Calculated properties

Fe₅GaIn₂ in P4/mmm, no. 123, under 15 GPa | DFT-PBEsol | net magnetic moment 1.06 μB per atom
HfMnAuRh in F-43m | DFT-PBEsol | density of states within about 0.2 eV of the Fermi level 0.726 states/eV per atom | mean Fermi velocity 5.173 10⁵ m/s | spin polarisation near the Fermi level -22.37 % | elastic constant C11 163.7 GPa | elastic constant C12 172.7 GPa | elastic constant C44 63.26 GPa
Hf₄TiAl₃ in Fmmm, no. 69 | SevenNet-l3i5 (machine-learned potential) (remark: without LO-TO splitting) | highest zone-center phonon frequency 294 cm⁻¹
TiRhCoPb in F-43m, no. 216 | HISS (remark: not the ground state) | net magnetic moment 0.50 μB per atom
AlYCu2 in Fm-3m, on the lattice of AlYAg2 | hybrid DFT (HSE06) | theoretical band gap 0.00 eV
Al₃N₂As in I-4m2, no. 119, (001)-plane biaxial strain: +1.5% | PET-OMAD-S (machine-learned potential) | volume 13.9 Å³ per atom
Pt₂Sn₃ in P2₁/m, no. 11 | DFT (r2SCAN) | density of states within about 0.2 eV of the Fermi level 0.332 states/eV per atom | energy relative to the P63/mmc structure 64.13 meV/atom
Sb₉Se₄S₂ in P-1, no. 2 | PET-OMAD-S (machine-learned potential) | shear modulus (Hill average) 20.35 GPa | Young's modulus (Hill average) 53.66 GPa | Poisson's ratio (Hill average) 0.319 | longitudinal speed of sound in a polycrystal 3.504 km/s | transverse speed of sound in a polycrystal 1.808 km/s | elastic Debye temperature 202.8 K
LaNiRuSn₂ in P4/nmm, no. 129 | r2SCAN-L (remark: doubtful: it includes the strain energy of another functional's geometry) | formation energy -0.51 eV per atom
Sc₃Sn in Pm-3m, no. 221 | LDA+U | volume 21.1 Å³ per atom
Mg2GdPd in I4/mmm | hybrid DFT (HSE06) | theoretical band gap 0.00 eV
Cs₂RhCl₅ in P4/mmm, no. 123 | hybrid DFT (HSE06) (remark: doubtful: it includes the strain energy of another functional's geometry) | formation energy -1.48 eV per atom
beta-oxygen, (0001)-plane biaxial strain: +1% | HSE06+D3 | theoretical band gap 4.31 eV
BeAl₂P₂ in P6₃/mmc, no. 194 | DFT-PBEsol (remark: without LO-TO splitting) | highest zone-center phonon frequency 464 cm⁻¹
CoAg₃C₆N₆ in P-31m, no. 162 | RS-DDH | theoretical band gap 5.79 eV
Cs4Rb4ZnHgBi4 in C2/m, at 1 GPa | r2SCAN+D3(BJ) | volume 48.8 Å³ per atom
Ti₃Mo₄ in I4/mmm, no. 139 | DFT (r2SCAN) | density 7.834 g/cm³ | mean distance to the nearest neighbour 2.703 Å | lattice constant a 3.141 Å | lattice constant c 22.66 Å | mean distance from the Ti site to its 8 nearest neighbours 2.801 Å
C₁₈H₁₄O₂Se₂ in P-1, no. 2, (010)-plane biaxial strain: +0.75% | HSE06+D3(BJ) (remark: doubtful) | mean electron effective mass 1.21 electron masses
Sr2TeCl2 in P-3m1 | DD-r2SCANH | theoretical smallest direct gap 5.034 eV
BaVNiP₂ in I-4m2, no. 119, +2% biaxial strain in (001), no Poisson relaxation | SCAN | density of states within about 0.2 eV of the Fermi level 0.319 states/eV per atom | spin polarisation near the Fermi level 58.24 % | largest spin moment on one atom 1.311 μB
Sr₂RuS₄ in I4/mmm, no. 139 | PET-MAD-S 1.6 (machine-learned potential) | volume 22.9 Å³ per atom
TiVPtS₆ in Cm, no. 8, (010)-plane biaxial strain: -3% | rev-vdW-DF2 | net magnetic moment 0.11 μB per atom
H₄Pb₂CuO₄I₂ in P4mm, no. 99 | TASK | largest spin moment on one atom 0.657 μB
33R-carborundum in R3m, no. 160, (10-10)-plane biaxial strain: +1.2% | PET-OMAD-S (machine-learned potential) | energy relative to the unstrained cell 4.766 meV/atom | mean in-plane stress, positive in tension 6.022 GPa
CsRb₂Au₃Sb₂ in R-3m, no. 166 | OFR2 | theoretical smallest direct gap 1.288 eV
Fe2Co2Ga in R-3m | hybrid DFT (HSE06) | theoretical band gap 0.00 eV
KSrBi in P4/nmm | LAK (remark: doubtful) | hole mass (harmonic mean over directions) 1.381 m_e
La₂Au₆Tl in P-3m1, no. 164, lattice fixed to that of La₂Au₆Al | hybrid DFT (HSE06) | bulk modulus 116 GPa
ZrPtGe2 in P4/nmm, at 8 GPa | DFT (r2SCAN) | volume 16.5 Å³ per atom
theta-Ni2Si in P63/mmc | WC (remark: doubtful: it includes the strain energy of another functional's geometry) | formation energy -0.58 eV per atom [measured: Ni2Si (Pnma): formation enthalpy = -140.7 kJ/mol, or -0.4861 eV/atom (298 K)]
zinc-blende cadmium(II) telluride, sheared by +3% between the [001] and [110] axes | hybrid DFT (HSE06) | theoretical smallest direct gap 1.424 eV | energy relative to the unstrained cell 2.037 meV/atom | shear stress 0.614 GPa [measured: unstrained CdTe (F-43m): band gap = 1.56 eV (bulk)]
CsRbAgBi in Amm2, no. 38 | vdW-DF3-opt2 (remark: doubtful: it includes the strain energy of another functional's geometry) | formation energy -0.34 eV per atom